Simulation summary

1. monoclinic CsBi₂F₇ in C2/m: HSE06 theoretical minimum direct band gap 5.48 eV
2. Lu3Ni6Si2 in Im-3m: r²SCAN crystal density 9.78 g/cc, energy above the convex hull of competing phases -17 meV/atom, cohesive energy 5.25 eV atom⁻¹, density of states at the Fermi energy 0.27 per eV per atom
3. tetragonal Al(OH)F₂ in I4₁/amd: r²SCAN crystal density 2.32 g/cc, energy above the convex hull of competing phases 8 meV/atom, cohesive energy 5.04 eV atom⁻¹
4. orthorhombic La₅Al₈ in Immm: r²SCAN crystal density 4.29 g/cc, energy above the convex hull of competing phases 40 meV/atom, cohesive energy 4.20 eV atom⁻¹, density of states at the Fermi energy 0.52 per eV per atom